Q: What does r2SCAN meta-GGA give for InGa2P3 [I-4m2]?
A: The lowest zone-center optical phonon frequency (negative if imaginary) is 77.34 cm-1, the mean electronic dielectric constant ε∞ is 9.560 and the polarization-averaged long-wavelength refractive index is 3.092.

Task: estimate the PET-OMAD-S (machine-learned potential) result for ordered Al0.25Ga0.75As [Cm] (Cm-type order, 46% pairs of dissimilar atoms).
Answer: E_f -0.3 eV per atom

Measurements on GaSb (F-43m) find a bulk modulus of 56.1 GPa (4-coordinated).
Q: What does DFT (PBE) give for zinc-blende GaSb?
A: The incompressibility is 46 GPa.

Task: estimate the DFT (PBEsol) result for Y3Sc2GaN6 [P3m1] (+0.8% biaxial strain parallel to (11-20)).
Answer: calculated minimum direct energy gap 0.785 eV